Calculated properties

| crystal | symmetry | system | functional | remark | Cu–Cu distance for the most elongated neighbor pair under 20% biaxial strain [Å] | Cu–Cu distance for the most elongated neighbor pair under 22% biaxial strain [Å] | Cu–Cu distance for the most elongated neighbor pair under 24% biaxial strain [Å] | Cu–Cu distance for the most elongated neighbor pair under 26% biaxial strain [Å] |
|---|---|---|---|---|---|---|---|---|
| copper | Fm-3m | isotropic in-plane tensile strain, (110) orientation, out-of-plane lattice spacing optimized | DFT-r2SCAN | past the first instability in r2SCAN | 3.032 | 3.083 | 3.133 | 3.184 |